First-principles data

| Crystal | Case | Theory | Remark | Absolute IR intensity A per cell (E ∥ surface, both directions summed) [km/mol] |
|---|---|---|---|---|
| low-cristobalite SiO$_{2}$(101) (NH$_{2}$ coverage: 4.9 nm⁻²) | band of the symmetric N-H stretch of weakly hydrogen-bonded NH2 bonded to Hf and Si (one mode per cell) at the reacting site after the step N-H* + HfCl4 → N-HfCl3* + HCl, cell area 1.6 nm² | PBEsol | not checked against measurements; one of several forms of this termination; the product may have lower forms; rough, from few k-points | 190 |